Computed values

ordered Rb2AgAsSe0.5S3.5 (space group P1), close pair by r²SCAN+D3(BJ) => defect–defect interaction energy (negative if attractive) -0.019 eV
Al4Ti7NaN4 (space group P-3m1), middle pair by PET-OMAD-S (machine-learned potential) => defect–defect interaction energy (negative if attractive) 0.341 eV
Hf2Ca2Ge2O9Cl (space group P1), far pair by HSE06 (remark: doubtful: it includes the strain energy of another functional's geometry) => defect–defect interaction energy (negative if attractive) -2.924 eV
Ga6AuPd5Mg3Ca3 (space group P31m), middle pair by HSE06 (remark: doubtful: it includes the strain energy of another functional's geometry) => defect–defect interaction energy (negative if attractive) 0.067 eV
Tl2W9Si16 (space group P1), close pair by r²SCAN (remark: doubtful) => defect–defect interaction energy (negative if attractive) -0.433 eV
V7Nb7Ta7C12P2 (space group P1), close pair by PBEsol (remark: doubtful: the reference from which the result counts may be unsound) => defect–defect interaction energy (negative if attractive) -1.145 eV
Zn8BeTe9 (space group Cm), close pair by r²SCAN+SOC (remark: doubtful: it includes the strain energy of another functional's geometry) => defect–defect interaction energy (negative if attractive) -0.004 eV
BiAg6La6Sb5 (space group P-62m), close pair by SG4 (remark: doubtful: it includes the strain energy of another functional's geometry) => defect–defect interaction energy (negative if attractive) -0.018 eV